First-principles data

Calculations on an unsupported (101) slab of rutile GeO2 (space group P42/mnm) containing 6 cation layers (nothing adsorbed on either face) with one-shot HSE06 on r2SCAN+rVV10 orbitals and geometries (remark: not checked against measurements; the k-mesh can miss a band edge) yield a χ (bulk CBM, two-surface average) of 4.97 eV.

Calculations on the gas-phase dissociative ionization e⁻ + PH2(SiMe3) → PH2 + SiMe3⁺ + 2 e⁻ with r2SCAN-D4//ωB97X-D3(BJ) (remark: not checked against measurements) yield an E_th (thermochemical, 0 K) of 9.31 eV.

With r2SCAN meta-GGA, we obtain for a Ga atom (bonded to 4 O; 3.80 Å from the defect) at interstitial H (charge -1; as a hydroxyl; nearest metals Zn at 2.5 Å, Zn at 2.6 Å, In at 2.7 Å, In at 2.8 Å and Zn at 2.9 Å) in amorphous oxide with a metal composition of In:Ga:Zn = 1:1:4 (remark: such values missed their lab check; a learned potential made the glass; it may ionize in a larger cell; metals trap two of the electrons, and in HSE06 such forms are almost never as stable as charge +1) a NQCC C_Q for Ga-71 of 14.7 MHz and a quadrupole asymmetry parameter η of 0.88.

Calculations on an N atom (bonded to 3 Si at 1.72 to 1.80 Å; 3.5 Å from the defect's centre; 0.4 Å into the amorphous SiO2 from the interface) at a Si dangling bond (backed by three Si) (charge 0; spin moment 1 μB; 1.4 Å into the Si from the interface) in a stack of nitrided SiO2 film on the Si(001) substrate with HSE06 hybrid DFT (remark: one small model of the interface) yield a q_N (IAO, ground state) of -1.09 e.

With rev-vdW-DF2//r2SCAN+rVV10, we obtain for tetrakis(dimethylamido)hafnium adsorbed on a full inhibitor layer of butanethiol (bound by BuSH + OH* → C4H9S* + H2O; 2.7 per nm²) on amorphous TiO2 with 4.1 OH/nm² (in-plane cell area 1.46 nm²) (remark: not checked against measurements; one patch of a glass that a learned potential made) an adsorption energy for molecular (undissociated) adsorption, negative if favourable of -1.59 eV.

With r2SCAN+rVV10, we obtain for the reaction Si2H6(g) → Si2H5* + H* (dissociative adsorption) at facing atoms of two dimer rows (bare Si and bare Si) on clean Si(001)-2×1 (2.36 nm² cell) a ΔZPE_ads before reaction of 0.02 eV.

With DD-r2SCAN, we obtain for Sc on Hf's site next to interstitial H in monoclinic HfO2 in P21/c (net spin 1 μB at charge -1 and 0 μB at charge -2) (remark: one charge is never the lowest (negative U); the pair isn't bound at some charges; one vibration describes it poorly; the carrier changes its orbital on the way; from an extrapolated curve; such barriers missed their lab check, and real ones can be far lower) a classical activation energy for electron capture at charge -1, from the CC diagram of 0.06 eV.

With HSE06 on r2SCAN+rVV10 geometries, we obtain for wz-Al0.83Sc0.17N with a cation-site In concentration of 4.17% (cell relaxed to zero stress, single Al38Sc8In2N48 SQS, all units switched together via the layered hexagonal phase) (remark: not checked against measurements) a ferroelectric switching energy barrier of 175.3 meV per formula unit.